DFT results

rutile iridium dioxide, (100) slab, thickness t = 17.9 Å
functional: PBEsol
E_vac − EF: 6.1 eV

D019 YAl3 [P63/mmc], neutral Y vacancy, 24-atom cell
functional: PBEsol
mean outward displacement of first-shell atoms from the defect site: -0.150 angstrom
largest displacement of a host atom: 0.248 angstrom

Ag3Zn3Ga2 [Amm2], Al substituting for Zn (site 1 of 2), 1 in 12
functional: PBEsol
mean density of states in a window of roughly ±0.4 eV centred on EF: 0.256 states/eV per atom

C3Hf2Ti [I4/mmm], substitutional N impurity at the C site (N_C) (next to 5 Hf and 1 Ti), site fraction 1/15
functional: optB86b-vdW
mean density of states in a window of roughly ±0.4 eV centred on EF: 0.164 states/eV per atom

RhTi2Zn5 [I4/mmm]
functional: PBEsol
average volume per atom: 14 Å3/atom

GaO6Ti3 [R3]
functional: PBE
computed VBM–CBM gap: 0.0 eV

AlSiY [Cmcm], neutral Si vacancy (V_Si), 36-atom supercell
functional: LDA
mean density of states in a window of roughly ±0.4 eV centred on EF: 0.337 states/eV per atom

ordered Ge0.5Si0.5O2 [I4_1md], (110) slab, thickness t = 6.5 Å
functional: PBEsol
mean nearest-neighbour distance: 1.773 angstrom
distance between the top and bottom atomic planes of the slab: 6.217 angstrom
separation of the closest pair of atoms: 1.711 angstrom

ordered Ge1.5Si1.5N4 [Cc], substitutional Sb impurity at the Ge site (Sb_Ge) (site 2 of 3), site fraction 1/6
functional: PBE
substitution energy: 3.7 eV

RhRu [C2/m]
functional: r2SCAN
mean density of states in a window of roughly ±0.2 eV centred on EF: 1.103 states/eV per atom
Fermi velocity averaged over the Fermi surface: 4.286 10⁵ m/s

B4Fe2Mo [Immm], (001) slab, thickness t = 12.5 Å
functional: PBEsol
surface energy: 2.7 J m⁻²

rock-salt strontium sulphide
functional: PBEsol
longitudinal wave speed cL in a polycrystal: 5.168 km s⁻¹
aggregate shear-wave velocity VS: 3.049 km s⁻¹
Debye temperature derived from elastic moduli: 336.6 K

indium(III) phosphide, (110) slab, thickness t = 8.3 Å
functional: PBEsol
mean nearest-neighbour distance: 2.522 angstrom
distance between the top and bottom atomic planes of the slab: 6.728 angstrom
separation of the closest pair of atoms: 2.512 angstrom

As2Ga3N [Cmc2_1]
functional: PW91
remark: doubtful: it includes the strain energy of another functional's geometry
formation energy from the elements: -0.3 eV/atom

ordered Cd0.5Hg0.5Te [P3m1], (11-20) slab, thickness t = 9.2 Å
functional: LDA
E_vac − E_CBM: 4.3 eV

ordered SnS0.75Se1.25 [P1], substitutional Bi impurity at the Sn site (Bi_Sn) (site 3 of 4), site fraction 1/8
functional: r2SCAN
remark: doubtful: it includes the strain energy of another functional's geometry
substitution energy: 1.2 eV

TaW4Y [F-43m]
functional: PW91
computed VBM–CBM gap: 0.0 eV

HgLiP [R3m], neutral Hg vacancy (V_Hg), referenced to the elemental phases, 24 atoms per supercell, biaxial ε∥ = +3% in (111)
functional: PET-OMat-S+D3(BJ) (machine-learned potential)
defect formation enthalpy ΔHf: 1.7 eV

δ3-molybdenum mononitride, neutral O in an interstitial position (O_i), 32-atom supercell
functional: LDA
mean density of states in a window of roughly ±0.4 eV centred on EF: 0.443 states/eV per atom

ordered Sn0.5Si0.5C [P3m1], substitutional Ge impurity at the Si site (Ge_Si) (site 1 of 3), site fraction 1/9
functional: MACE-MPA-0 (machine-learned potential)
substitution energy: 1.0 eV

titanium monosilicide [Cmmm], (010) slab, thickness t = 6.1 Å
functional: LDA
surface energy: 1.4 J m⁻²

PbSeO3, sheet
functional: PBEsol
formation energy from the elements: -1.0 eV/atom

GeHf2O8Si [Immm]
functional: PBE
unit-cell parameter a: 6.064 angstrom
unit-cell edge length b: 6.506 angstrom
c-axis lattice parameter: 6.641 angstrom
mass density: 7.425 g/cc
mean nearest-neighbour distance: 1.893 angstrom
avg. distance from Hf to its 6 NNs: 2.081 angstrom

NbO8ScSi2 [I-4m2]
functional: PBEsol
formation energy from the elements: -3.0 eV/atom

MoSSe [P-3m1], sheet, 2 layers
functional: PBE
remark: doubtful
ionization potential (IP): 5.9 eV

Al3Bi2GaPSb [Cm]
functional: PET-MAD-S 1.6 (machine-learned potential)
average volume per atom: 28 Å3/atom

Co2NiSi6 [P-3m1], substitutional In impurity at the Si site (In_Si) (next to 1 Co and 3 Ni), 4.17% In-doped
functional: PBE
mean density of states in a window of roughly ±0.4 eV centred on EF: 0.267 states/eV per atom

Al2Ni [Immm], (001) slab, thickness t = 12.0 Å
functional: PBE
E_vac − EF: 4.1 eV

HfSnS2Se2 [Pm], sheet, 2 layers
functional: PBE+D3(BJ)
remark: doubtful
E_vac − EF: 5.8 eV

platinum(IV) sulfide [Pnnm], (001) slab, thickness t = 9.2 Å
functional: PBE
remark: doubtful: it includes the strain energy of another functional's geometry
surface energy: 0.5 J m⁻²

molybdic oxide [P4/nmm]
functional: PBE
remark: doubtful
c-axis lattice parameter: 4.222 angstrom

AsGe2P3Zn2 [C2]
functional: PET-OMat-S (machine-learned potential)
average volume per atom: 21 Å3/atom